r²SCAN run on ordered RuGe0.125Si0.875 (space group P4/mmm), neutral germanium-on-silicon antisite (site 1 of 5), 32-atom host supercell, chemical potentials taken from the elemental phases finished: energy of formation = 1.01 eV
BLYP+D3(BJ) run on GeS4Se6Sn4 (space group P3m1), neutral selenium-on-tin antisite (site 2 of 4), 45-atom host supercell, chemical potentials taken from the elemental phases (remark: doubtful: it includes the strain energy of another functional's geometry) finished: energy of formation = 1.48 eV
MACE-MPA-0 (machine-learned potential) run on Cu2Pt9Ti (space group P4/mmm), neutral platinum monovacancy (site 3 of 4), 48-atom host supercell, chemical potentials taken from the elemental phases finished: energy of formation = 1.52 eV
r²SCAN run on ordered Sn0.4375Ge0.5625 (space group P3m1), neutral tin monovacancy (site 7 of 7), 48-atom supercell, Ge-rich conditions (remark: doubtful) finished: energy of formation = 2.09 eV
HSE06 run on Zr3CN2 (space group P-6m2), neutral C interstitial, 36-atom cell, from the pure elements (remark: doubtful: it includes the strain energy of another functional's geometry) finished: energy of formation = 3.53 eV
PBEsol run on Y3Au2Ag3 (space group P31m), neutral C interstitial, 24-atom cell, from the pure elements finished: energy of formation = 1.73 eV
rev-vdW-DF2 run on Mg2Sn2GeO8 (space group C2/m), neutral O vacancy (next to 3 Mg and 1 Sn), 26-atom cell, from the pure elements (remark: doubtful: it includes the strain energy of another functional's geometry) finished: energy of formation = 4.04 eV
LDA run on BLiMgN2 (space group I-4m2), neutral native magnesium interstitial, 45-atom host supercell, chemical potentials taken from the elemental phases (remark: doubtful: it includes the strain energy of another functional's geometry) finished: energy of formation = 2.09 eV
HSE06 run on GeO5Sr3 (space group P-43m), neutral strontium monovacancy, 36-atom host supercell, chemical potentials taken from the elemental phases finished: energy of formation = 7.28 eV
r²SCAN+D3(BJ)-ATM run on N6NbTi3Zr2 (space group P3m1), neutral titanium-on-niobium antisite, 48-atom host supercell, chemical potentials taken from the elemental phases finished: energy of formation = -1.66 eV
LDA run on Al4Rh3Ru (space group Pmmm), neutral ruthenium-on-rhodium antisite (site 1 of 2), 32-atom host supercell, chemical potentials taken from the elemental phases (remark: doubtful: it includes the strain energy of another functional's geometry) finished: energy of formation = 0.80 eV
r²SCAN+SOC run on Ag3CuIn8 (space group P422), neutral native silver interstitial, 24-atom host supercell, chemical potentials taken from the elemental phases (remark: doubtful: it includes the strain energy of another functional's geometry) finished: energy of formation = 0.75 eV
PBEsol run on O6SbScSr2 (space group C2/m), neutral oxygen monovacancy (4-fold site), 30-atom host supercell, chemical potentials taken from the elemental phases finished: energy of formation = 4.07 eV
N12 run on Mg2Cd3HgS6 (space group Cm), neutral S vacancy (next to 2 Cd, 1 Hg and 1 Mg), 36-atom cell, from the pure elements (remark: doubtful: it includes the strain energy of another functional's geometry) finished: energy of formation = 2.22 eV
HSE06 run on ZnInNO (space group Pca21), neutral In vacancy, 32-atom cell, from the pure elements (remark: doubtful: it includes the strain energy of another functional's geometry) finished: energy of formation = 5.96 eV
MACE-MPA-0 (machine-learned potential) run on Ag6Cu5Al (space group Amm2), neutral O interstitial, 36-atom cell, from the pure elements finished: energy of formation = -2.32 eV